DFT results

r²SCAN+rVV10 gives the reaction Si-CH3 + H2S → Si-SH + CH4 of one molecule with one Si-CH3 bond in organosilicate glass (SiCOH) with two methyl groups to three Si (modelled as Si27C18O45H54) (at one 1.83 Å bond picked as typical, with the attacked Si bonded to 3 O and 1 C, and the leaving C to 3 H and 1 Si at angles of 109°, 110° and 113° to the bond) (remark: this method missed its lab check on reaction energies; the glass is a bond-switching model) a free energy of reaction (each gas at 1 bar, with the by-product removed to the gas, 25 °C) of -0.51 eV, a free energy of reaction (each gas at 1 bar, with the by-product removed to the gas, 400 °C) of -0.40 eV and a free energy of reaction (each gas at 1 bar, with the by-product removed to the gas, 900 °C) of -0.25 eV.
r²SCAN+rVV10 gives the reaction B-O + NH3 → B-NH2 + H-O of one molecule with one B-O bond in BPSG with an atomic ratio B:P:Si = 3:2:14 (modeled as Si28B6P4O75) (one scissile bond (1.38 Å, chosen for a low TS), attacked B center bound to 3 O, leaving-group O to 1 B and 1 P at 140° to the scissile bond) (remark: this method missed its lab check on reaction energies; the glass is a bond-switching model; other bonds change too) a free energy of reaction (each gas at 1 bar, 25 °C) of 0.43 eV, a free energy of reaction (each gas at 1 bar, 400 °C) of 1.04 eV and a free energy of reaction (each gas at 1 bar, 900 °C) of 1.80 eV.
r²SCAN+rVV10 predicts that the reaction Si-C + H2 → Si-H + H-C of one molecule with one Si-C bond in amorphous organosilica (SiCOH) with a quarter of its siloxane linkages replaced by Si-CH2-Si (represented by Si32C16O48H32) (attack on Si bonded to 2 O and 2 C, cleaving one typical 1.86 Å bond to C that carries 2 H and 2 Si, at 107°, 110° and 115° to that bond) (remark: this method missed its lab check on reaction energies; the glass is a bond-switching model) has a free energy of reaction (each gas at 1 bar, 25 °C) of 1.44 eV, a free energy of reaction (each gas at 1 bar, 400 °C) of 1.91 eV and a free energy of reaction (each gas at 1 bar, 900 °C) of 2.55 eV.
r²SCAN+rVV10 gives the reaction P-O + HCl → P-Cl + H-O of one molecule with one P-O bond in Si32P4O74 supercell representing PSG with Si/P = 8 (at a single typical bond 1.57 Å long, where the attacked phosphorus has 4 P–O bonds and the leaving oxygen has 1 O–P and 1 O–Si bonds 122° apart) (remark: this method missed its lab check on reaction energies; the glass is a bond-switching model; other bonds change too) a free energy of reaction (each gas at 1 bar, 25 °C) of 1.63 eV, a free energy of reaction (each gas at 1 bar, 400 °C) of 2.20 eV and a free energy of reaction (each gas at 1 bar, 900 °C) of 2.93 eV.
r²SCAN+rVV10 gives the reaction Si-Si + HCl → Si-Cl + H-Si of one molecule with one Si-Si bond in a-SiC:H (42 at.% H, Si40C44H60) (single reaction site chosen for low E_TS, 2.4 Å bond, first shell of attacked Si: 3 C and 1 Si, of leaving Si: 3 C and 1 Si, θ at the leaving atom = 96°, 101° and 118° relative to the bond) (remark: this method missed its lab check on reaction energies; the glass is a bond-switching model; other bonds change too) a free energy of reaction (each gas at 1 bar, 25 °C) of 0.16 eV, a free energy of reaction (each gas at 1 bar, 400 °C) of 0.74 eV and a free energy of reaction (each gas at 1 bar, 900 °C) of 1.48 eV.
r²SCAN+rVV10 gives the reaction Si-O + HF → Si-F + H-O of one molecule with one Si-O bond in normal-density SiO2 continuous random network generated by bond switching (one representative site, d(Si–O) = 1.62 Å, ∠Si–O–Si = 157°, attacked Si bound to 4 O, leaving O to 2 Si) (remark: this method missed its lab check on reaction energies; the glass is a bond-switching model) a free energy of reaction (each gas at 1 bar, 25 °C) of 0.61 eV, a free energy of reaction (each gas at 1 bar, 400 °C) of 1.18 eV and a free energy of reaction (each gas at 1 bar, 900 °C) of 1.90 eV.
r²SCAN+rVV10 gives the reaction Hf-O + NH3 → Hf-NH2 + H-O of one molecule with one Hf-O bond in amorphous HfO2 (at one 3.55 Å bond picked for a low transition state, with the attacked Hf bonded to 6 O, and the leaving O to 3 Hf at angles of 85°, 95° and 126° to the bond) (remark: this method missed its lab check on reaction energies; a learned potential made the glass; other bonds change too; the search is unsure in glasses with a metal; the attacked bond doesn't fully break; counted from a lower form of the glass) a free energy of reaction (each gas at 1 bar, 25 °C) of 0.87 eV, a free energy of reaction (each gas at 1 bar, 400 °C) of 1.52 eV and a free energy of reaction (each gas at 1 bar, 900 °C) of 2.36 eV.
r²SCAN+rVV10 gives the reaction Si-H + HF → Si-F + H2 of one molecule with one Si-H bond in hydrogenated amorphous silicon carbonitride (SiCN:H) with 21% H (modelled as Si46N32C26H28) (at one 1.49 Å bond picked as typical, with the attacked Si bonded to H at 1.49, N at 1.80, C at 1.88 and C at 1.96 Å, and the leaving H to 1 Si) (remark: this method missed its lab check on reaction energies; the glass is a bond-switching model; this glass's gap and easiest reactions may be those of defects) a free energy of reaction (each gas at 1 bar, with the by-product removed to the gas, 25 °C) of -1.58 eV, a free energy of reaction (each gas at 1 bar, with the by-product removed to the gas, 400 °C) of -1.50 eV and a free energy of reaction (each gas at 1 bar, with the by-product removed to the gas, 900 °C) of -1.42 eV.
r²SCAN+rVV10 gives the reaction Al-O + H2O → Al-OH + H-O of one molecule with one Al-O bond in vitreous Al3O3N (cleavage of one typical 1.72 Å bond between the attacked Al (bonded to 3 O, 1 N) and O (bonded to 3 Al, at 109° and 144° to the cleaved bond)) (remark: this method missed its lab check on reaction energies; a learned potential made the glass; other bonds change too; the search is unsure in glasses with a metal; the attacked bond doesn't fully break; includes a lasting rearrangement of the glass) a free energy of reaction (each gas at 1 bar, 25 °C) of 1.48 eV, a free energy of reaction (each gas at 1 bar, 400 °C) of 2.15 eV and a free energy of reaction (each gas at 1 bar, 900 °C) of 3.00 eV.
r²SCAN+rVV10 predicts that the reaction Si-O + H2O → Si-OH + H-O of one molecule with one Si-O bond in vitreous Si4O5N2 (one representative site, d(Si–O) = 1.62 Å, ∠Si–O–Si = 128°, attacked Si bound to 4 O, leaving O to 2 Si) (remark: this method missed its lab check on reaction energies; a learned potential made the glass; other bonds change too) has a free energy of reaction (each gas at 1 bar, 25 °C) of 1.07 eV, a free energy of reaction (each gas at 1 bar, 400 °C) of 1.70 eV and a free energy of reaction (each gas at 1 bar, 900 °C) of 2.50 eV.
r²SCAN+rVV10 gives the reaction Si-C + CH3OH → Si-OCH3 + H-C of one molecule with one Si-C bond in amorphous SiCN:H with a hydrogen content of 39 at.% (simulation cell Si36N22C28H54) (attack on Si bonded to 1 N and 3 C, cleaving one typical 1.87 Å bond to C that carries 2 H and 2 Si, at 105°, 113° and 117° to that bond) (remark: this method missed its lab check on reaction energies; the glass is a bond-switching model) a free energy of reaction (each gas at 1 bar, 25 °C) of 0.83 eV, a free energy of reaction (each gas at 1 bar, 400 °C) of 1.54 eV and a free energy of reaction (each gas at 1 bar, 900 °C) of 2.44 eV.
r²SCAN+rVV10 predicts that the reaction Si-N + HF → Si-F + H-N of one molecule with one Si-N bond in Si52N56H16 model of Si-rich a-SiN:H with 13% hydrogen content (one site selected for a low TS, d(Si–N) = 1.78 Å, neighbors: 3 N + 1 Si (attacked Si), 3 Si (leaving N), ∠Si–N–Si = 103°, 113° from this bond) (remark: this method missed its lab check on reaction energies; the glass is a bond-switching model; the attacked bond doesn't fully break) has a free energy of reaction (each gas at 1 bar, 25 °C) of -0.95 eV, a free energy of reaction (each gas at 1 bar, 400 °C) of -0.37 eV and a free energy of reaction (each gas at 1 bar, 900 °C) of 0.39 eV.
r²SCAN+rVV10 predicts that the reaction Si-O + H2 → Si-H + H-O of one molecule with one Si-O bond in amorphous silicon oxyfluoride (SiOF) whose F atomic fraction is 7% (represented by Si36F8O68) (one representative site, d(Si–O) = 1.62 Å, ∠Si–O–Si = 150°, attacked Si bound to 4 O, leaving O to 2 Si) (remark: this method missed its lab check on reaction energies; the glass is a bond-switching model) has a free energy of reaction (each gas at 1 bar, 25 °C) of 1.80 eV, a free energy of reaction (each gas at 1 bar, 400 °C) of 2.28 eV and a free energy of reaction (each gas at 1 bar, 900 °C) of 2.91 eV.
r²SCAN+rVV10 gives the reaction Si-O + H2O → Si-OH + H-O of one molecule with one Si-O bond in vitreous Y2Si2O7 (attack at Si with 4 O nearest neighbors, breaking a typical 1.62 Å bond to O, which has 1 Si and 2 Y neighbors and bond angles of 96° and 122° with that bond) (remark: this method missed its lab check on reaction energies; a learned potential made the glass; other bonds change too; the search is unsure in glasses with a metal; the molecule splits at another bond first; the attacked bond doesn't fully break) a free energy of reaction (each gas at 1 bar, 25 °C) of 1.59 eV, a free energy of reaction (each gas at 1 bar, 400 °C) of 2.27 eV and a free energy of reaction (each gas at 1 bar, 900 °C) of 3.16 eV.
r²SCAN+rVV10 predicts that the reaction Si-N + HF → Si-F + H-N of one molecule with one Si-N bond in amorphous Hf2Si2O5N2 (at one 1.68 Å bond picked as typical, with the attacked Si bonded to 3 O and 1 N, and the leaving N to 2 Si and 1 Hf at angles of 117° and 121° to the bond) (remark: this method missed its lab check on reaction energies; a learned potential made the glass; other bonds change too; the search is unsure in glasses with a metal; the molecule splits at another bond first) has a free energy of reaction (each gas at 1 bar, 25 °C) of -0.13 eV, a free energy of reaction (each gas at 1 bar, 400 °C) of 0.47 eV and a free energy of reaction (each gas at 1 bar, 900 °C) of 1.24 eV.
r²SCAN+rVV10 predicts that the reaction Si-N + H2S → Si-SH + H-N of one molecule with one Si-N bond in amorphous silicon nitride with 20 at.% incorporated H (SiN:H, simulated as Si44N62H26) (one representative scissile bond of 1.77 Å making angles of 106° and 126° at N, first shells: 1 H and 3 N around the attacked Si, 3 Si around the leaving N) (remark: this method missed its lab check on reaction energies; the glass is a bond-switching model; other bonds change too) has a free energy of reaction (each gas at 1 bar, 25 °C) of 2.69 eV, a free energy of reaction (each gas at 1 bar, 400 °C) of 3.37 eV and a free energy of reaction (each gas at 1 bar, 900 °C) of 4.23 eV.